{"compound": "Ni3Si", "space_group": "Pm-3m", "system": "interstitial Cl, another low site, Cl next to 6 Ni, host Ni displaced off the lattice sites, 1.15 Å from the nearest ideal Ni site", "method": "DFT-r2SCAN", "shortest chlorine-nickel distance [Å]": 1.98}